Calculated properties

Pd5In2Ge (space group Pbam), (100) surface plane, t_film = 14.0 Å by rev-vdW-DF2 -> computed band gap 0.0 eV
BaSrTe2 (space group R-3m) by DFT-r2SCAN -> lattice constant a 4.868 Å, lattice constant c 23.87 Å, density 4.883 g/cm³, mean distance to the nearest neighbour 3.415 Å, mean distance from Sr to its 6 nearest neighbours 3.386 Å